DFT results

We ran PBE0@PBE on SrLaGaO4 [I4mm] and found that its computed band gap is 5.97 eV. We ran GGA-PBEsol on trigonal ordered Sn$_{0.25}$Ge$_{0.75}$ [P$\bar{3}$m1, #164] ((0001)-plane biaxial strain: +4.5%, cell clamped out of plane) and found that its computed band gap is 0.00 eV. When monoclinic ZrTi$_2$GeO$_8$ [P2, #3] (+1.5% [010] uniaxial strain) is calculated with HSE, the computed band gap is 4.22 eV. Experiment gives AlN (P63mc) a band gap of 6.1 eV. We ran GW (G₀W₀@PBE) on cubic AlN [Fm$\bar{3}$m, #225] and found that its computed band gap is 6.05 eV.